At the SCAN level, tetragonal ZrMnGe (I4/mmm, #139) (+0.75% uniaxial strain along [001]) shows a calculated band-gap energy of 0.00 eV.
At the HSE level, cubic Mn6FeInO2 (Fm-3m, #225) (-2.4% biaxial strain in the (001) plane) shows a calculated band-gap energy of 0.00 eV.
According to r2SCAN0, triclinic C6H16CoN10O8 (P-1, #2) (+1.2% biaxial strain in the (001) plane) has a calculated band-gap energy of 6.35 eV.
At the PET-OMat-S (machine-learned potential) level, Fe2S3 (P21/m) (remark: without LO-TO splitting) shows a highest-frequency Γ mode without LO–TO splitting of 365 cm^-1.
According to Stillinger-Weber (force field), trigonal Cd3Hg2ZnS6 (P3m1, #156) has a bulk modulus of 70 GPa.
According to r2SCAN+rVV10, Co4InNi (P-6m2) has a total magnetic moment per atom of 1.36 μ_B/atom.
At the SevenNet-l3i5+D3(BJ) (machine-learned potential) level, rhombohedral Y2ScInO6 (R-3, #148) (remark: without LO-TO splitting) shows a highest-frequency Γ mode without LO–TO splitting of 625 cm^-1.
According to N12, rhombohedral BSiSbN4 (R3, #146) has a CBM effective mass of 0.79 m₀.
According to PET-OMat-S (machine-learned potential), trigonal Cs2AgCoCl6 (P-3m1, #164) (remark: without LO-TO splitting) has a highest-frequency Γ mode without LO–TO splitting of 307 cm^-1.
According to r²SCAN, Bi2Te3 (I41md) (remark: doubtful: it relaxed to a cell whose proportions differ from the given one's by over 8%) has a median photon energy of the optical transitions of 2.599 eV.
According to LDA, tetragonal Ti4CoHg (P4/mmm, #123) has a density of states within about 0.2 eV of the Fermi energy of 0.801 states/eV per atom and a max. atomic spin moment m_s of 0.000 μB.
According to MACE-MPA-0 (machine-learned potential), tetragonal Pt5NiAg4 (P4/mmm, #123) has a lowest zone-centre optic mode frequency (negative when imaginary) of 28.73 cm^-1.